Ni [Fm-3m, No. 225], free-standing (111) slab, 3 nm thick,, 15 atomic layers, 300 K, current along [10-1] / RPBE on rescaled PBEsol geometries (remark: not checked against measurements) / ballistic conductance per width: 60.0 G₀/nm / ballistic conductance per cross-sectional area: 1.51 ×10¹⁵ S/m² / ratio to the bulk's ballistic conductance per area: 0.867 / ratio to the bulk's conductivity (at the same constant relaxation time): 0.846 / share of the ballistic conductance in the majority spin channel: 33 %
beta-PbF2 (111), reaction Pb* + F* + HCOOH(g) → Pb(HCOO)* + HF(g) at a top Pb atom (originally bonded to 7 F), 1.35 nm² cell / HSE06-D3(BJ)//r2SCAN+rVV10 (remark: not checked against measurements; may include a rearrangement of the surface) / reaction energy of the ligand's uptake: 0.22 eV
hydroxylated monoclinic ZrO2(-111), with 4.5 bridging OH per nm², band of the bend of OH bonded to Hf and two Zr (the lower in wavenumber of 2 such; one mode per cell) at the reacting site after the step O-HfCl3* + H2O → O-HfCl2(OH)* + HCl (earlier: HfCl4 binds at O-H and loses Cl as HCl), 1.3 nm² cell / PBEsol (remark: not checked against measurements; the product may have lower forms) / infrared intensity (per cell, field normal to the surface): 35 km/mol
amorphous gallium zinc oxide with an atomic Ga:Zn ratio of 1:1, O atom (bonded to 1 Ga and 2 Zn; 2.84 Å from the defect) at an O vacancy holding two H (charge 0; as two H on metals; the missing O was bonded to 2 Ga and 1 Zn; nearest metals Ga at 1.8 Å, Ga at 1.9 Å, Zn at 2.4 Å, Zn at 2.6 Å and Ga at 3.4 Å) / r2SCAN (remark: not checked against measurements; a learned potential made the glass; includes a lasting rearrangement of the glass; with the core hole its sign may differ) / initial-state O 1s binding-energy shift (relative to its element's mean in the defect-free film): -0.57 eV / initial-state O 1s binding-energy shift (relative to the same atom without the defect): 0.00 eV
gas-phase dissociative electron attachment e⁻ + YCl2(NMe2) → YCl2 + NMe2⁻ / PBE0-D3(BJ)//ωB97X-D3(BJ) (remark: not checked against measurements) / thermochemical threshold energy at 0 K: 3.27 eV
bromine transfer to the surface (TaBr5* → TaBr4* + Br*) on Si-terminated TaSi2(10-12) with an initial Si adatom density of 11.8 nm⁻², 1.53 nm² cell / r2SCAN+rVV10//rev-vdW-DF2 (remark: the same calculation in rev-vdW-DF2 missed its lab check on clean surfaces' barriers) / activation barrier from the adsorbed reactant: 0.09 eV / energy of the transition state relative to the gas-phase reactant: -1.57 eV
single In atom adsorbed at a close-packed step of Rh(100) / RPBE (remark: the same calculation in r2SCAN+rVV10 missed its lab check on barriers) / hopping barrier on the upper terrace: 0.403 eV / hopping barrier along the step's foot: 0.317 eV / barrier for descending the step by a hop, from its upper edge: 0.580 eV / Ehrlich-Schwoebel barrier by a hop (descent saddle less terrace saddle): 0.242 eV
the reaction CH3OH* → CH3O* + H* on Ir(111) precovered with 3.1 acac per nm², 1.61 nm² cell, acac: acetylacetonate / rev-vdW-DF2 (remark: the layer has a lower arrangement that the search missed; the layer rearranges into a higher form than its reference, and a lower one may exist; the search may have missed a lower arrangement of the layer) / O-H distance in the transition state (breaking bond): 1.35 Å / magnitude of the transition state's imaginary frequency (rigid slab): 1085 cm-1 / net Bader charge on the adsorbate in the transition state: -0.26 e / zero-point correction to the forward barrier: -0.20 eV
wurtzite AlN [P63mc, No. 186], Si-on-Al substitution, charge -1, Cs symmetry / r2SCAN / mean distance from Si to 3 N neighbours (for the defect's Si): 1.808 Å / net spin moment: 0 μB
NbC [Fm-3m, No. 225], Li diffusion via vacancies, on Nb's site, paired with a vacancy of Nb / r2SCAN (remark: not checked against measurements; may not be converged with the cell's size) / solute-vacancy binding energy (positive if they attract): -0.22 eV
WCl5 on clean Al(111), coverage 0.91 per nm², intact / vdW-DF2 (remark: the same calculation in r2SCAN+rVV10 missed its lab check; the slab relaxes otherwise than in r2SCAN+rVV10) / adsorption energy (negative if bound): -2.44 eV
interstitial H in amorphous Sn-Zn-O with an Sn/Zn atomic ratio of 1/1 / DD-PBE0 (remark: a learned potential made the glass; not checked against measurements; in r2SCAN it would probably ionise first at some sites) / standard deviation over sites of the lowest single-hop barrier (charge -1, H moves among the metals): 0.47 eV